DFT results

formula	space group	functional	result
AgPtO₂	P2/m, no. 10	r2SCAN + SOC	valence-band spin splitting 0.00 meV; valence-band spin-splitting strength αv 0.00 eV Å; spin-splitting energy ΔE (CB) 0.00 meV; CB spin-splitting coefficient α 0.00 eV Å
CsRbTl₂Cl₈	I4̄, no. 82	r2SCAN+rVV10	effective mass of electrons 0.89 m_0
TlHgNpBr₆	P312, no. 149	r2SCAN+rVV10	hole effective mass in the ab plane 22 m_0
Ti₃CAs	Cmcm, no. 63	r2SCAN	second-order elastic constant C11 327 GPa; second-order elastic constant C12 105 GPa; second-order elastic constant C13 101 GPa; second-order elastic constant C22 233 GPa; second-order elastic constant C23 125 GPa; second-order elastic constant C33 357 GPa